{"formula": "N2 Si1 Zn1", "sg": "P3m1", "xc": "PET-OMat-S (machine-learned potential)", "lowest optical phonon at the zone centre (negative if imaginary) [cm⁻¹]": 164.7}
{"formula": "Hf1 N3 Ti1 V1", "sg": "I4mm", "xc": "rev-vdW-DF2", "density of states within about 0.2 eV of the Fermi level [states/eV per atom]": 0.508}
{"formula": "Al2 Ga2 In1 N6 Sc1", "sg": "Cm", "case": "ε_biax = +1% in the (100) plane, all other strains zero", "xc": "DFT (r2SCAN)", "mean distance to the nearest neighbour [Å]": 1.956, "shortest distance from Ga to its first shell of neighbours [Å]": 1.923, "longest distance from Ga to its first shell of neighbours [Å]": 2.035}
{"formula": "W3TiSi5", "sg": "Cm", "xc": "optB88-vdW", "density of states within about 0.2 eV of the Fermi level [states/eV per atom]": 0.374}
{"formula": "MgSO4", "sg": "Cmcm", "case": "+0.8% uniaxial strain along [010]", "xc": "DFT-PBEsol", "longest distance from O to its first shell of neighbours [Å]": 1.507, "mean transverse strain [%]": -0.145}
{"formula": "Co1 Ni2 Pd1", "sg": "Pmm2", "xc": "PET-OMat-S (machine-learned potential)", "volume [Å³/atom]": 12.1}
{"formula": "Mo1 O1 Se1", "sg": "P2_13", "xc": "DFT-PBEsol", "lowest optical phonon at the zone centre (negative if imaginary) [cm⁻¹]": 89.40}
{"formula": "Ag1 In1 O1", "sg": "Cmme", "xc": "DFT-PBE", "density [g/cm³]": 6.370, "mean distance to the nearest neighbour [Å]": 2.165, "lattice constant a [Å]": 6.420, "lattice constant b [Å]": 8.460, "lattice constant c [Å]": 4.582, "mean distance from the Ag site to its 2 nearest neighbours [Å]": 2.087}